Simulation summary

r2SCAN+rVV10 run on C6H8N10S2Zn (P-1, triclinic) finished: mean Bader basin volume V_Bader of Zn = 11.6 Å3, mean Bader basin volume V_Bader of C = 10.1 Å3, mean Bader basin volume V_Bader of N = 14.9 Å3, mean Bader basin volume V_Bader of H = 4.7 Å3, mean Bader basin volume V_Bader of S = 23.7 Å3
DFT (r2SCAN) run on TiTa2S4 (C2/m, monoclinic) finished: mean Bader basin volume V_Bader of Ti = 10.2 Å3, mean Bader basin volume V_Bader of Ta = 13.2 Å3, mean Bader basin volume V_Bader of S = 21.4 Å3
r2SCAN+rVV10 run on Ba2AlZrS5 (Cmc21) finished: mean Bader basin volume V_Bader of Ba = 25.4 Å3, mean Bader basin volume V_Bader of Al = 5.4 Å3, mean Bader basin volume V_Bader of Zr = 14.1 Å3, mean Bader basin volume V_Bader of S = 30.5 Å3
DFT (r2SCAN) run on Li5Hg4Pb (P4/mmm, tetragonal) finished: mean Bader basin volume V_Bader of Li = 3.7 Å3, mean Bader basin volume V_Bader of Hg = 32.9 Å3, mean Bader basin volume V_Bader of Pb = 38.0 Å3
DFT (r2SCAN) run on K2CdPdF6 (Fm-3m, cubic) finished: mean Bader basin volume V_Bader of K = 20.8 Å3, mean Bader basin volume V_Bader of Cd = 13.5 Å3, mean Bader basin volume V_Bader of Pd = 14.3 Å3, mean Bader basin volume V_Bader of F = 15.6 Å3
r2SCAN+rVV10 run on Ba5BiAs2 (I4/mcm, tetragonal) finished: mean Bader basin volume V_Bader of Ba = 32.6 Å3, mean Bader basin volume V_Bader of Bi = 64.7 Å3, mean Bader basin volume V_Bader of As = 42.1 Å3
DFT (r2SCAN) run on beta-cupric selenide finished: mean Bader basin volume V_Bader of Cu = 14.6 Å3, mean Bader basin volume V_Bader of Se = 24.7 Å3
DFT (r2SCAN) run on Cu (copper) (Fm-3m, cubic) finished: mean Bader basin volume V_Bader of Cu = 11.4 Å3